Calculated properties

Compound	System	Functional	Remark	Result
Mo(NH2)F3* rearrangement to Mo(HF)(NH)F2* over Mo/N-terminated β-Mo2N(001)	-	optB88-vdW//rev-vdW-DF2	this method puts whole depositions too far uphill	Δ_rE for separately adsorbed species 2.17 eV
non-crystalline HfO2 with 6.7 surface OH groups per square nanometer	reaction O-H* + HfI4 → O-HfI3* + HI at a full inhibitor layer of bis(dimethylamino)dimethylsilane (bound by SiMe2(NMe2)2 + H* → SiC4H12N* + C2H7N; 1.7 per nm²), less one molecule per cell,, supercell area of 1.19 nm²	rev-vdW-DF2//r2SCAN+rVV10	not checked against measurements; one patch of a glass that a learned potential made; other bonds change too	energy change of reaction from isolated reactants to adsorbed products -1.80 eV; ΔE_rxn (separated reactants → separated products) -1.29 eV
clean cobalt (0001) surface	reaction HfCl4 → HfCl3* + Cl* at a full inhibitor layer of aniline (bound by aniline → C6H6N* + ½ H2; 2.0 per nm²), less one molecule per cell,, supercell area of 1.47 nm²	r2SCAN+rVV10	not checked against measurements	energy change of reaction from isolated reactants to adsorbed products -2.45 eV
the reaction CH2NH2* → CH2* + NH2* on Si-terminated TiSi(210) (axes b < c < a)	-	r2SCAN+rVV10//rev-vdW-DF2	not checked against measurements	Δ_rE for separately adsorbed species -0.63 eV